r²SCAN run on Li2BaTa2O7 (space group I4/mmm), +1.5% uniaxial strain along [110], other dimensions held finished: mean nearest-neighbor separation = 2.054 Å, distance from tantalum to the closest atom in its first coordination shell = 1.863 Å, largest Ta–ligand distance in the first coordination shell = 2.153 Å
PBE run on InP, -3% uniaxial strain along [110], other dimensions held finished: mean nearest-neighbor separation = 2.547 Å, distance from indium to the closest atom in its first coordination shell = 2.547 Å, largest In–ligand distance in the first coordination shell = 2.563 Å
PBEsol run on wurtzite AlAs (remark: doubtful) finished: mean nearest-neighbor separation = 2.458 Å
PBE run on Al4P3As (space group R3m), +6.75% shear strain between [1-100] and [0001] finished: mean nearest-neighbor separation = 2.385 Å, distance from aluminum to the closest atom in its first coordination shell = 2.379 Å, largest Al–ligand distance in the first coordination shell = 2.477 Å
PBEsol run on RuTa2NbO8 (space group Cmmm), on the lattice of RuIr2NbO8 finished: mean nearest-neighbor separation = 1.950 Å, average Ta-site bond length (6 nearest neighbors) = 1.984 Å
PBE run on ZnS (space group P3m1), +6.75% shear strain between [1-100] and [11-20] finished: mean nearest-neighbor separation = 2.343 Å, distance from zinc to the closest atom in its first coordination shell = 2.341 Å, largest Zn–ligand distance in the first coordination shell = 2.380 Å
PBE run on ScNbNi2 (space group Pm), +3% uniaxial strain along [001], other dimensions held finished: mean nearest-neighbor separation = 2.634 Å, distance from nickel to the closest atom in its first coordination shell = 2.621 Å, largest Ni–ligand distance in the first coordination shell = 3.060 Å
r2SCAN+D3(BJ) run on B2NAs (space group Cmm2), on the lattice of B2NP finished: mean nearest-neighbor separation = 1.542 Å, average As-site bond length (3 nearest neighbors) = 1.834 Å
PBEsol run on Zr5SnN6 (space group C2/m), on the lattice of Ti5SnN6 finished: mean nearest-neighbor separation = 2.107 Å, average Zr-site bond length (6 nearest neighbors) = 2.158 Å
PBEsol run on SrInAlO4 (space group R3m), on the lattice of CaInAlO4 finished: mean nearest-neighbor separation = 1.984 Å, average Sr-site bond length (4 nearest neighbors) = 2.231 Å
rev-vdW-DF2 run on V2STe3 (space group P-3m1), on the lattice of Mo2STe3 finished: mean nearest-neighbor separation = 2.582 Å, average V-site bond length (6 nearest neighbors) = 2.613 Å
PBE run on MnNiCl4 (space group Cmmm), +0.75% shear strain between [001] and [010] finished: mean nearest-neighbor separation = 2.432 Å, distance from manganese to the closest atom in its first coordination shell = 2.467 Å, largest Mn–ligand distance in the first coordination shell = 2.547 Å
PBEsol run on Pb2GaNbO6 (space group P4/mmm), +1% biaxial strain in the (100) plane, other dimensions held finished: mean nearest-neighbor separation = 2.118 Å, distance from oxygen to the closest atom in its first coordination shell = 1.977 Å, largest O–ligand distance in the first coordination shell = 2.030 Å
PBEsol run on HfTiSe3Te, ultrathin sheet finished: mean nearest-neighbor separation = 2.601 Å, z_max − z_min of the atomic positions = 3.365 Å, a-axis lattice constant = 3.618 Å, cell length b = 6.331 Å, average Ti-site bond length (6 nearest neighbors) = 2.630 Å
PBE run on Pt3In3Sn2 (space group Pmm2), on the lattice of Pt3Cd3Sn2 finished: mean nearest-neighbor separation = 2.763 Å, mean radius of the first coordination shell around the indium site = 2.845 Å
PBE+D3(BJ) run on AlBNAs (space group P-6m2), on the lattice of AlBNP finished: mean nearest-neighbor separation = 1.824 Å, average As-site bond length (3 nearest neighbors) = 1.824 Å
rev-vdW-DF2 run on GeSb2Se4, ultrathin sheet, +1% uniaxial strain in its plane, at right angles to a shortest lattice vector finished: mean nearest-neighbor separation = 2.784 Å, z_max − z_min of the atomic positions = 10.49 Å, distance from selenium to the closest atom in its first coordination shell = 2.637 Å, largest Se–ligand distance in the first coordination shell = 3.002 Å, lateral strain ε_lat (in-plane) = -0.278 %
PBE run on BaCoSO (space group Cmcm), +2% biaxial strain in the (100) plane, other dimensions held finished: mean nearest-neighbor separation = 2.288 Å, distance from barium to the closest atom in its first coordination shell = 2.962 Å, largest Ba–ligand distance in the first coordination shell = 3.330 Å
PBE run on WC-type WN, +1.6% uniaxial strain along [1-100], other dimensions held finished: mean nearest-neighbor separation = 2.211 Å, distance from tungsten to the closest atom in its first coordination shell = 2.211 Å, largest W–ligand distance in the first coordination shell = 2.222 Å
PBEsol run on HfPbCSn (space group P3m1), on the lattice of GePbCSn finished: mean nearest-neighbor separation = 2.423 Å, average Hf-site bond length (4 nearest neighbors) = 3.032 Å
PBE run on Cr2Nb4C3 (space group P-3m1), on the lattice of Ta2Nb4C3 finished: mean nearest-neighbor separation = 2.142 Å, average Cr-site bond length (3 nearest neighbors) = 2.049 Å
PBEsol run on NaVO2 (space group C2/m), +1% biaxial strain in the (001) plane, other dimensions held finished: mean nearest-neighbor separation = 2.098 Å, distance from oxygen to the closest atom in its first coordination shell = 2.017 Å, largest O–ligand distance in the first coordination shell = 2.058 Å
PBEsol run on MnCu3 (space group Cmmm), +1.5% uniaxial strain along [010], other dimensions held (remark: not the ground state) finished: mean nearest-neighbor separation = 2.575 Å, distance from copper to the closest atom in its first coordination shell = 2.575 Å, largest Cu–ligand distance in the first coordination shell = 2.585 Å
PBEsol run on NbNiAl2 (space group I-4m2), +4.5% shear strain between [110] and [001] finished: mean nearest-neighbor separation = 2.658 Å, distance from nickel to the closest atom in its first coordination shell = 2.660 Å, largest Ni–ligand distance in the first coordination shell = 2.824 Å